Computed values

- S (space group I4/mmm, No. 139), at 3 GPa: r2SCAN+D3(BJ) lowest Γ-point phonon frequency excluding acoustic modes (imaginary reported as negative) 201.1 cm^-1
- B6NAs5 (space group Pmm2): PET-OMat-S (machine-learned potential) lowest Γ-point phonon frequency excluding acoustic modes (imaginary reported as negative) -352.3 cm^-1
- Ga3In2P5 (space group Cm, No. 8): PET-OMat-S (machine-learned potential) lowest Γ-point phonon frequency excluding acoustic modes (imaginary reported as negative) 61.49 cm^-1
- Al3Ga2PdLi3 (space group P-62m, No. 189): GGA-PBEsol lowest Γ-point phonon frequency excluding acoustic modes (imaginary reported as negative) 69.26 cm^-1
- CdZn3Ge4As6Sb2 (space group P1, No. 1): SevenNet-0 (machine-learned potential) lowest Γ-point phonon frequency excluding acoustic modes (imaginary reported as negative) 31.96 cm^-1
- Al2CoNi2Nb (space group Pmma, No. 51): SevenNet-0 (machine-learned potential) lowest Γ-point phonon frequency excluding acoustic modes (imaginary reported as negative) -55.02 cm^-1
- CuAlCo2 (space group P4mm, No. 99): DFT-LDA lowest Γ-point phonon frequency excluding acoustic modes (imaginary reported as negative) 177.5 cm^-1
- Al6NP4As (space group P3m1, No. 156): SevenNet-l3i5 (machine-learned potential) lowest Γ-point phonon frequency excluding acoustic modes (imaginary reported as negative) -98.90 cm^-1
- C5H5NO3 (space group Pnma, No. 62), at 2 GPa: r2SCAN+D3(BJ) lowest Γ-point phonon frequency excluding acoustic modes (imaginary reported as negative) -34.41 cm^-1
- Cu2SnS3 (space group Immm): SevenNet-l3i5 (machine-learned potential) lowest Γ-point phonon frequency excluding acoustic modes (imaginary reported as negative) -77.95 cm^-1
- SnNa2Cl4I2 (space group I4/mmm, No. 139): MACE-MPA-0 (machine-learned potential) lowest Γ-point phonon frequency excluding acoustic modes (imaginary reported as negative) -91.69 cm^-1
- Sn2TaZr3 (space group P-3m1, No. 164): GGA-PBEsol lowest Γ-point phonon frequency excluding acoustic modes (imaginary reported as negative) 78.29 cm^-1
- Pb3La4 (space group R-3, No. 148): r2SCAN meta-GGA (remark: doubtful) lowest Γ-point phonon frequency excluding acoustic modes (imaginary reported as negative) -31.24 cm^-1
- In6N2P3Sb (space group Pm, No. 6): PET-OMat-S (machine-learned potential) lowest Γ-point phonon frequency excluding acoustic modes (imaginary reported as negative) 39.71 cm^-1
- Ti2SrBaO6 (space group P4mm, No. 99), +1.6% (001) biaxial strain, out-of-plane dimension fixed: GGA-PBEsol lowest Γ-point phonon frequency excluding acoustic modes (imaginary reported as negative) -183.0 cm^-1, average ε_∞ 6.310, orientationally averaged refractive index in the long-wavelength limit 2.512, optical birefringence (extraordinary minus ordinary) -0.075 [observed: Ba0.5Sr0.5TiO3 (alloy, Pm-3m): electronic permittivity 5.43 (298 K, square of refractive index, film deposited at 25% OMR, refractive index squared), refractive index 2.37 (film, at 600 nm, 298 K)]
- UTlF6 (space group R-3, No. 148): GGA-PBEsol lowest Γ-point phonon frequency excluding acoustic modes (imaginary reported as negative) 32.94 cm^-1
- Al4NiRhRu2 (space group P4mm, No. 99): HSE06 hybrid DFT lowest Γ-point phonon frequency excluding acoustic modes (imaginary reported as negative) 96.72 cm^-1
- Sr4Al5La (space group P4/mmm): GGA-PBEsol lowest Γ-point phonon frequency excluding acoustic modes (imaginary reported as negative) 50.55 cm^-1
- Al4Ni2PtCo (space group I4mm, No. 107): r2SCAN meta-GGA lowest Γ-point phonon frequency excluding acoustic modes (imaginary reported as negative) 112.9 cm^-1
- C10H24Cu2N4O8 (space group P-1, No. 2), at 0.5 GPa: r2SCAN+D3(BJ) (remark: not the ground state) lowest Γ-point phonon frequency excluding acoustic modes (imaginary reported as negative) 60.21 cm^-1
- RhCo5MoTa (space group P4/mmm, No. 123): GGA-PBEsol lowest Γ-point phonon frequency excluding acoustic modes (imaginary reported as negative) 130.9 cm^-1
- BiLi3Te4 (space group I4/mmm, No. 139): PET-MAD-S 1.6 (machine-learned potential) lowest Γ-point phonon frequency excluding acoustic modes (imaginary reported as negative) -33.98 cm^-1
- ZnAu6Nb (space group P4/mmm, No. 123): SevenNet-l3i5 (machine-learned potential) lowest Γ-point phonon frequency excluding acoustic modes (imaginary reported as negative) -31.90 cm^-1
- Nb2WS6 (space group P-6m2, No. 187): GFN1-xTB (tight binding) (remark: doubtful: it relaxed to a cell whose proportions differ from the given one's by over 8%) lowest Γ-point phonon frequency excluding acoustic modes (imaginary reported as negative) 11.43 cm^-1